DFT results

* RuCp2 adsorbed on Al-terminated RuAl(100) precovered with 3.1 CH3CH(CH2)CH3 per nm², periodic surface cell of 1.61 square nanometres: optB88-vdW//rev-vdW-DF2 (remark: the same calculation in rev-vdW-DF2 missed its lab check on clean surfaces) adsorption energy, with more negative values meaning stronger binding -0.88 eV, change in E_ads with respect to the pristine surface (positive = less strongly bound) -0.25 eV
* fluorinated bixbyite Y2O3(111), with 3.1 bridging F per nm², surface Y atom (bonded to 4 O and 2 F, and to Cl of the adsorbate; 0.9 Å below the adsorbate-free surface's top heavy atom) beside reacted SiMe3Cl (split into C3H9Si (on O) and Cl (on Y)), coverage 0.52 per nm²: HSE06 ΔSCF on r2SCAN+rVV10 geometries (remark: its lab check passed, but had no case like this; other products may be lower; less sure for a transition metal in a compound) Y 3d5/2 binding energy shift relative to the substrate peak 0.73 eV